DFT results

Formula; Symmetry; Method; Result
orthorhombic Zr3O4S2; Imm2; hybrid DFT (HSE06); calculated E_g (direct) 3.52 eV
tetragonal PtCsPS4; I4/mcm; DFT (PBE); E_f -0.67 eV/atom
orthorhombic MnMg2H7; Cmcm; DFT (PBE); E_f -0.19 eV/atom
FePO4-II; -; r2SCAN+U; calculated energy gap E_g of the lithium-filled host 3.51 eV
tetragonal Ta2BiLuO8; I-4; hybrid DFT (HSE06); calculated band gap 4.67 eV
tetragonal Ta3Ca2NaO10; I-4m2; r2SCAN+rVV10; volume per atom 13.8 Å³/atom
tetragonal PtIrLaGeSi; P4/nmm; DFT (r2SCAN); magnetization M 0.00 μB/atom
rhombohedral AuPt; R3m; DFT (r2SCAN); E_f 0.02 eV/atom
ZrNH; Cmce; DFT (r2SCAN); volume per atom 13.2 Å³/atom
tetragonal RuNb2B2; P4/mnc; DFT (PBE); volume per atom 11.9 Å³/atom
half-Heusler IrTaGe; -; DFT (PBE); magnetization M 0.00 μB/atom
Li3Sr4Ag; Im-3m; DFT (PBE); "ρ 2.83 g/cm^3; decomposition energy ΔE_d (compound minus competing phases) 49 meV per atom; cohesive energy 1.76 eV/atom; total DOS at the Fermi energy 1.09 per eV per atom"